Simulation summary

## TlAgMoS4 [I-4, tetragonal], (130) surface plane
r2SCAN+rVV10 results
remark: perhaps lowered by a distortion
surface energy σ: 0.3 J/m²

## LiCuTe [F-43m, cubic]
r2SCAN+rVV10 results
magnetization M: 0.0 μB/atom

## Bi2CoSnO6 [P2_1/c, monoclinic]
r2SCAN+U+rVV10 results
calculated direct gap Eg^dir: 2.94 eV

## SbTeCl [F-43m]
rev-vdW-DF2 results
atomic volume: 33 A^3/atom

## Zr3Co3GaGe2 [P-62m, hexagonal]
r2SCAN meta-GGA results
heat of formation: -0.6 eV per atom

## Cu3In2Sb4 [Pbca, orthorhombic]
r2SCAN+rVV10 results
atomic volume: 22 A^3/atom

## Si2O3F2 [P321, trigonal], (0001) surface plane
r2SCAN meta-GGA results
ionization potential (IP): 9.7 eV

## Y2Mn2O5 [Pbam]
r2SCAN+U results
density ρ: 5.39 g/cc
E_hull (compound itself excluded from the hull): 95 meV/atom

## O'3-sodium nickel oxide
r2SCAN+U results
calculated direct gap Eg^dir: 1.03 eV

## Ni2Sb2Se5 [P2/m, monoclinic]
r2SCAN+rVV10 results
density ρ: 6.33 g/cc
E_hull (compound itself excluded from the hull): 129 meV/atom
E_coh per atom: 3.42 eV per atom
DOS at the Fermi level: 0.16 per eV per atom

## La2Mg2Te5 [Pmc21]
r2SCAN+rVV10 results
calculated direct gap Eg^dir: 0.64 eV

## SbAsS3 [P-1, triclinic]
HSE06 hybrid DFT results
calculated band-gap energy: 2.3 eV
experiment: SbAsS3 (amorphous): optical gap = 1.87 eV (film, 298 K, indirect allowed Tauc fit, after 532 nm laser illumination, optical transmission)

## TiSn3Sb5 [Pma2, orthorhombic]
r2SCAN+rVV10 results
magnetization M: 0.0 μB/atom

## Ti2CoNi [Pm-3m, cubic], (111) surface plane
r2SCAN meta-GGA results
surface energy σ: 2.3 J/m²

## Co3Ni3Cu [R-3m, rhombohedral]
r2SCAN meta-GGA results
calculated band-gap energy: 0.0 eV

## Na5Y3Bi2O10 [C2/m, monoclinic]
r2SCAN+rVV10 results
density ρ: 5.63 g/cc
E_hull (compound itself excluded from the hull): 43 meV/atom
E_coh per atom: 5.03 eV per atom

## YFe3Co2 [P6/mmm, hexagonal]
r2SCAN meta-GGA results
B0: 138 GPa

## Y4GaN5 [P2/m]
r2SCAN meta-GGA results
atomic volume: 14 A^3/atom

## NiAs-type titanium arsenide
r2SCAN meta-GGA results
heat of formation: -1.1 eV per atom

## Mg9N4Te3 [P-3]
the learned potential PET-MAD, at its own relaxed structure and not DFT's results
MLIP-relaxed volume: 17.34 A^3/atom
MLFF-predicted E_form after MLFF relaxation: -0.796 eV per atom
ML-potential decomposition energy (negative if stable, all structures relaxed with the same potential): 188 meV/atom

## Ti2GeN [P63/mmc]
r2SCAN meta-GGA results
B0: 180 GPa

## TiTa2O6 [C2/m]
r2SCAN+U results
heat of formation: -3.1 eV per atom

## Bi4Fe2O9 [Pc]
r2SCAN+U results
magnetization M: 0.0 μB/atom

## HfMn7Co16Si8 [Fm-3m, cubic]
r2SCAN meta-GGA results
density ρ: 8.05 g/cc
E_hull (compound itself excluded from the hull): 20 meV/atom
E_coh per atom: 4.93 eV per atom
DOS at the Fermi level: 0.21 per eV per atom